Computed values

r²SCAN with HSE06 band edges predicts that the ZnTe(001)–Au₂Ga interface (remark: this method failed its lab check) has an electron barrier of 1.23 eV and a hole barrier of 0.73 eV.
DFT (r2SCAN) predicts that As incorporated on Ge or Si sites at the SiO₂/Si₀.₇₅Ge₀.₂₅(001) heterojunction interface (incorporated dose: 0.83x10^14 at/cm2) (remark: a nearly equal site gives another shift; an idealized interface; this method failed its lab check) has a segregation energy (from the interior of Si0.75Ge0.25) of -0.02 eV.
r²SCAN+rVV10 gives P-4m2 AlGaAs2(100) [zincblende (110)] on I-42d CuAlSe2(110) (remark: not checked against measurements) a valence offset (film less substrate) of 0.12 eV and a conduction offset (film less substrate) of -0.03 eV.
r²SCAN+rVV10 with HSE06 band edges predicts that P63/mmc Ti(10-10) on P42/mnm SnO2(101) (remark: this method failed a lab check: a barrier's change between two metals on one substrate) has an electron barrier of -0.30 eV and a hole barrier of 3.15 eV.
DFT (r2SCAN) predicts that the Si(111)–IrSn₂ interface has an interface energy of 0.38 J/m².
r²SCAN+rVV10 predicts that an Y₄C₅(010) [Pbam]/RhSi(110) [P2₁3] junction has a work of separation of 3.10 J/m², a shortest distance across of 1.84 Å and a contact potential of -1.97 eV.
r²SCAN+rVV10 predicts that Fm-3m TaC(100) on I4/mmm Ca4Bi2O(001) (remark: this method failed a lab check: work of separation) has a work of separation of 0.91 J/m².
r²SCAN+rVV10 gives a Ti₃SiC₂(101̄2) [P6₃/mmc]/Cu₂CdGeTe₄(001) [I4̄2m] junction (remark: this method failed a lab check: work of separation) a work of separation of 1.35 J/m².